DFT results

* beta-Ga$_{2}$O$_{3}$, O interstitial (O$_\text{i}$), total magnetization (μB): 1 for q = +1, 0 for q = 0: DD-r2SCAN (remark: such values missed their lab check) relaxation energy in charge state +1, from the equilibrium geometry of charge state 0 1.61 eV, S (q = +1, from the q = 0 geometry) 48, effective phonon energy ħΩ in charge state +1, along the +1/0 configuration coordinate 30 meV, relaxation energy in charge state 0, from the equilibrium geometry of charge state +1 1.84 eV, S (q = 0, from the q = +1 geometry) 43, effective phonon energy ħΩ in charge state 0, along the +1/0 configuration coordinate 39 meV
* single Mn adatom on a bare wurtzite ZnO (10$\bar{1}$0) slab, not reacted with the substrate: HSE06+D3(BJ)//r2SCAN+rVV10 (remark: the same calculation in r2SCAN+rVV10 missed its lab check; the intact adatom is only metastable) atomic binding energy to the surface, referenced to the atom in vacuum (positive if bound) 1.96 eV
* unpassivated Au(111) surface, reaction N2H4 → NHNH2* + H* (dissociative adsorption), surface cell area 1.16 nm²: RPBE//r2SCAN+rVV10 (remark: not checked against measurements) precursor-state adsorption energy before reaction (negative = bound) -0.08 eV, ΔE$_{rxn}$ from the separated reactants to the product 1.62 eV, energy of reaction from isolated reactants to product, at the best site identified 1.67 eV
* Al(CH3)3 adsorbed on Mo(110) precovered with 8.0 Cl per nm², 1.12 nm² cell: optB88-vdW//rev-vdW-DF2 (remark: the same calculation in rev-vdW-DF2 missed its lab check on clean surfaces; an adsorbed state may be short-lived; it binds differently on the clean surface) change in adsorbate binding energy from the clean surface (positive = weakened, negative = strengthened) 1.13 eV